First-principles data

Formula; Symmetry; lab value; Functional; Result
Fe2TlBr6Cl2; P-3; -; r2SCAN+U+rVV10 shifted to the HSE06 gap; "n⊥c (λ = 589 nm) 3.03; real part of the refractive index for E ∥ c at 589 nm 2.94"
NiTl3K3F8; R-3m; -; r2SCAN+U shifted to the HSE06 gap; "n⊥c (λ = 589 nm) 1.73; real part of the refractive index for E ∥ c at 589 nm 1.68"
CmBS3; Pna2_1; -; r2SCAN shifted to the HSE06 gap; "RI at 589 nm (along a) 2.57; refractive index along the b axis at 589 nm 2.67; real part of the refractive index for E ∥ c at 589 nm 2.66"
C12H16N6O6; P2_1/c; -; r2SCAN+rVV10 shifted to the HSE06 gap; "refractive index at 14° from [001] at a wavelength of 589 nm 1.55; refractive index along the b axis at 589 nm 1.86; refractive index at 589 nm in a direction 24° from the a axis 2.20"
AlPmH6; R-3m; -; r2SCAN shifted to the HSE06 gap; "n⊥c (λ = 589 nm) 2.48; real part of the refractive index for E ∥ c at 589 nm 2.50"
WTa2Ba4O12; R3m; -; r2SCAN shifted to the HSE06 gap; "n⊥c (λ = 589 nm) 2.17; real part of the refractive index for E ∥ c at 589 nm 2.08"
zinc phosphorus triselenide; C2/m; -; r2SCAN+rVV10 shifted to the HSE06 gap; "RI (λ = 589 nm, ⊥ ab plane) 2.57; refractive index along the b axis at 589 nm 3.21; RI at 589 nm (along a) 3.21"
MnAgSe2; Pm; -; r2SCAN shifted to the HSE06 gap; "refractive index at 589 nm in a direction 41° from the a axis 3.69; refractive index along the b axis at 589 nm 4.14; refractive index at 30° from [001] at a wavelength of 589 nm 3.57"
AgTlICl; P3m1; -; r2SCAN+rVV10 shifted to the HSE06 gap; "n⊥c (λ = 589 nm) 2.25; real part of the refractive index for E ∥ c at 589 nm 2.13"
BaSrNH; R3m; -; r2SCAN shifted to the HSE06 gap; "n⊥c (λ = 589 nm) 2.56; real part of the refractive index for E ∥ c at 589 nm 2.54"
PaBi2Rb2S6; C2/m; -; r2SCAN+rVV10 shifted to the HSE06 gap; "RI (λ = 589 nm, ⊥ ab plane) 2.28; RI at 589 nm (along a) 2.62; refractive index along the b axis at 589 nm 2.63"
CaNaRbCl4; Imma; -; r2SCAN+rVV10 shifted to the HSE06 gap; "RI at 589 nm (along a) 1.58; refractive index along the b axis at 589 nm 1.57; real part of the refractive index for E ∥ c at 589 nm 1.59"
UCsO3F; P2_1/m; -; r2SCAN shifted to the HSE06 gap; "refractive index at 51° from [001] at a wavelength of 589 nm 1.80; refractive index at 589 nm in a direction 30° from the a axis 1.91; refractive index along the b axis at 589 nm 1.91"
TaMgBiO5; Pbca; -; r2SCAN shifted to the HSE06 gap; "RI at 589 nm (along a) 2.22; refractive index along the b axis at 589 nm 2.22; real part of the refractive index for E ∥ c at 589 nm 2.19"
hexagonal terbium(III) oxide; -; Tb2O3 (Ia-3): refractive index 1.964 (at 589 nm, only one index listed), refractive index 1.964 (at 589 nm); r2SCAN shifted to the HSE06 gap; "n⊥c (λ = 589 nm) 2.05; real part of the refractive index for E ∥ c at 589 nm 2.01"
Ag2Gd2SeS3; Cm; -; r2SCAN shifted to the HSE06 gap; "n(589 nm) nearly ⊥ ab 2.84; refractive index along the b axis at 589 nm 2.91; refractive index at 589 nm in a direction 6° from the a axis 2.94"
Mn2IrS4; P4122; -; r2SCAN shifted to the HSE06 gap; "n⊥c (λ = 589 nm) 3.58; real part of the refractive index for E ∥ c at 589 nm 3.79"
zinc ferrite; R3m; ZnFe2O4 (franklinite, Fd-3m): refractive index 2.36 (at 589 nm), refractive index 2.36 (at 671 nm, approximate, Li light, natural mineral); r2SCAN+U shifted to the HSE06 gap; "n⊥c (λ = 589 nm) 2.29; real part of the refractive index for E ∥ c at 589 nm 2.22"
SrCeTcN4; P21/m; -; r2SCAN shifted to the HSE06 gap; "refractive index at 36° from [001] at a wavelength of 589 nm 2.54; refractive index along the b axis at 589 nm 2.71; refractive index at 589 nm in a direction 19° from the a axis 3.23"
Th2CeO6; P-3m1; -; r2SCAN shifted to the HSE06 gap; "n⊥c (λ = 589 nm) 2.24; real part of the refractive index for E ∥ c at 589 nm 2.23"
FeRbAs2O7; P-1; -; r2SCAN+U shifted to the HSE06 gap; "refractive index at 36° from [001] at a wavelength of 589 nm 1.78; refractive index at 589 nm in a direction 40° from the a axis 1.80; refractive index at 589 nm for light polarized at 30° to b 1.83"
AuFe2RbBr8; P-1; -; r2SCAN+U+rVV10 shifted to the HSE06 gap; "refractive index at 38° from [001] at a wavelength of 589 nm 2.16; refractive index at 589 nm for light polarized at 52° to b 2.18; refractive index at 589 nm in a direction 15° from the a axis 2.34"
C10H20N4O3; P-1; -; r2SCAN+rVV10 shifted to the HSE06 gap; "refractive index at 16° from [001] at a wavelength of 589 nm 1.57; refractive index at 589 nm in a direction 36° from the a axis 1.65; refractive index at 589 nm for light polarized at 34° to b 1.68"
PtP2O6; Pmna; -; r2SCAN shifted to the HSE06 gap; "RI at 589 nm (along a) 1.76; refractive index along the b axis at 589 nm 1.76; real part of the refractive index for E ∥ c at 589 nm 1.69"